Simulation summary

Formula	Symmetry	Theory	Result
La2VRu3Si4	C222	a learned potential, quasi-harmonic to first order, on a structure that the potential relaxed and DFT didn't	orientationally averaged coefficient of linear thermal expansion α at 300 K from a machine-learned interatomic potential 7.6 10⁻⁶/K; Grüneisen γ (300 K, ML potential) 1.39; α_V K_T (300 K, ML potential) 2.91 MPa/K; a-axis CTE at 300 K (MLIP) 2.1 10⁻⁶/K; MLIP-predicted axial thermal expansion coefficient α_b at 300 K 18.3 10⁻⁶/K; axial thermal expansivity (1/c)(dc/dT) at 300 K from an ML potential 2.2 10⁻⁶/K
Au₃KCs₂Sb₂	R3̄m	r2SCAN+rVV10	magnetic moment per atom 0.00 Bohr magnetons per atom